Simulation summary

Task: estimate the r2SCAN with HSE06 band edges result for the Zr₂Cu/H-terminated diamond(100) contact (remark: this method failed its lab check).
Answer: electron injection barrier 4.18 eV and hole injection barrier 1.12 eV

Q: What does r2SCAN with HSE06 band edges give for ErSb on Si(111) (remark: this method failed its lab check; 4f levels left out)?
A: The electron injection barrier is 0.64 eV and the hole injection barrier is 0.48 eV.

Q: What does r2SCAN with hybrid band edges give for a-B₂Sr₂O₅ in contact with indium arsenide (remark: a learned potential made the glass; this method failed its lab check)?
A: The conduction band step from the semiconductor to the insulator is 3.732 eV and the valence band step from the insulator to the semiconductor is 2.763 eV.

Task: estimate the r2SCAN+rVV10 with HSE06 band edges result for P6222 NbGe2(0001) on I-42d SiO2(101) (remark: this method failed a lab check: a barrier's change between two metals on one substrate).
Answer: electron injection barrier 4.01 eV and hole injection barrier 3.81 eV

Q: What does r2SCAN with HSE06 band edges give for the V₃Sn/O-terminated diamond(110) contact (remark: this method failed its lab check)?
A: The electron injection barrier is 3.22 eV and the hole injection barrier is 2.08 eV.

Q: What does r2SCAN+rVV10 with HSE06 band edges give for P-6m2 NbN(10-11) on P3121 GeO2(10-10) (remark: this method failed a lab check: a barrier's change between two metals on one substrate)?
A: The electron injection barrier is 0.73 eV and the hole injection barrier is 4.70 eV.

Q: What does r2SCAN with HSE06 band edges give for PtCoO2 on α-Ga2O3(0001) (remark: this method failed its lab check)?
A: The electron injection barrier is 3.11 eV and the hole injection barrier is 1.52 eV.

Task: estimate the r2SCAN with HSE06 band edges result for the Pd₃Sn/6H-SiC(000-1) contact (remark: this method failed its lab check).
Answer: electron injection barrier 0.90 eV and hole injection barrier 2.01 eV

Q: What does r2SCAN+rVV10 with HSE06 band edges give for a Fe₃Al₂Si₄(010) (Cmcm) contact to CdZnTe₂(112) (P-4m2) [zincblende (110)] (remark: this method failed a lab check: a barrier's change between two metals on one substrate)?
A: The electron injection barrier is 0.36 eV and the hole injection barrier is 1.17 eV.

Task: estimate the DFT-r2SCAN result for C in place of Si at the interface of Pt2Si(001) on Si(001) (1.69×10¹⁴ per cm²) (remark: another sort of site lies lower; a lone dopant may differ; an idealized interface; this method failed its lab check).
Answer: electron barrier height 0.27 eV and hole Schottky barrier height 0.51 eV

Task: estimate the r2SCAN+rVV10 with HSE06 band edges result for a nickel diantimonide (101) (Pnnm) contact to ScPdSb(100) (F-43m) (remark: this method failed a lab check: a barrier's change between two metals on one substrate).
Answer: electron injection barrier 0.45 eV and hole injection barrier -0.05 eV

Q: What does r2SCAN+rVV10 with HSE06 band edges give for h-BN monolayer supported on platinum(111)?
A: The electron injection barrier is 3.921 eV and the hole injection barrier is 1.70 eV.